Simulation summary

## TiMoRe2 in Fm-3m
WC results
theoretical VBM–CBM gap: 0.00 eV

## MgZn3Se4 in Pmm2
DFT (PBE) results
heat of formation: -0.84 eV atom⁻¹